Computed values

HCOOH adsorbed on the Mo(110) surface precovered with 2.7 × 10^14 CH₂CHCH₂/cm², slab cell with a surface area of 1.12 nm² by optB88-vdW//rev-vdW-DF2 (remark: the same calculation in rev-vdW-DF2 missed its lab check on clean surfaces) => adsorption energy ΔE_ads (exothermic negative) -1.59 eV, ΔE_ads relative to the clean surface (positive = weaker adsorption) 0.14 eV